| Crystal | Symmetry | System | Theory | Remark | Result |
|---|---|---|---|---|---|
| amorphous oxide with a metal composition of In:Ga:Zn = 3:2:1 | - | O atom (bonded to 1 Ga and 2 Zn; 3.74 Å from the defect) at an O vacancy holding one H (charge +1; as H on metal; the missing O was bonded to 2 In and 1 Ga; nearest metals In at 1.9 Å, In at 2.1 Å, Ga at 2.7 Å, Ga at 3.1 Å and Ga at 3.4 Å) | r²SCAN | such values missed their lab check; a learned potential made the glass | ¹⁷O C_Q 5.52 MHz; η$_{Q}$ 0.57 |
| amorphous oxide with a metal composition of In:Ga:Zn = 1:3:6 | - | H atom (of a hydroxyl; nearest O at 0.969 and 2.52 Å; its O has Zn at 1.96 Å (which has 4 O), Zn at 2.01 Å (4 O)) at interstitial H (charge -1; as a hydroxyl; nearest metals Ga at 2.3 Å, Zn at 2.3 Å, Zn at 2.6 Å, Zn at 2.7 Å and Zn at 2.8 Å) | LAK on r2SCAN geometries | such values missed their lab check, which had only other elements; a learned potential made the glass; metals trap two of the electrons, and in HSE06 such forms are almost never as stable as charge +1 | C_Q(²H) 0.282 MHz; η$_{Q}$ 0.01 |
| 4H-SiC | P63mc | Ir on Si's site, 4H polytype, charge 0, spin 1/2, on the hexagonal site of Si, about Cs symmetry, nucleus: Si with 4 C at 1.86 to 1.88 Å, 3.11 Å from the atom with the most spin, mean of 2 alike | PBEsol on HSE06 geometries | the isotropic part lacks core polarization | isotropic ²⁹Si hyperfine parameter A$_{iso}$ -22.4 MHz; anisotropic part b of the silicon-29 hyperfine interaction (where A∥ = a + 2b) -1.11 MHz |
| BN | F-43m | N-site vacancy, total spin moment of 0 μB in the +3 charge state and 1 μB in the +2 charge state | HSE | such energies were too low in their lab check | E$_{em}$^vert (e⁻ capture, initial q = +3) 4.40 eV; vertical absorption energy for exciting a valence band electron to the defect at charge +3 1.39 eV |